Calculated properties

r2SCAN meta-GGA predicts that interstitial hydrogen (H_i) in GdLuO3 in Pnma, orthorhombic has a binding energy of one added H atom of -2.42 eV, a volume that one added H atom takes up of 5.8 Å³ and a change of the cell's net moment with one H atom added of 1 μB.

r2SCAN meta-GGA gives ReGe2 in C2/m a density of 11.40 g/cm³, an energy above competing phases of 34 meV/atom, a cohesive energy of 5.07 eV/atom and a states at Fermi level of 0.38 per eV per atom.

r2SCAN meta-GGA predicts that LiBeSb in F-43m, cubic has a shear modulus of 55 GPa and a Young's modulus of 125 GPa.

r2SCAN meta-GGA gives LiIr in P-6m2, hexagonal a bulk modulus of 157 GPa.